Calculations on CeB₂O₄F [Pbca] with r²SCAN+U yield a Pugh's ratio B/G of 2.49, a speed of sound (longitudinal) of 5.59 km/s, a transverse wave speed c_T of 2.86 km/s, an average speed of sound of 3.20 km/s, a Debye temp. of 419 K and an amorphous limit of the lattice thermal conductivity of 1.2 W/m·K.

With r²SCAN+rVV10, we obtain for Ag₂S [P4/nmm] a d_NN(Ag–S) of 2.44 Å.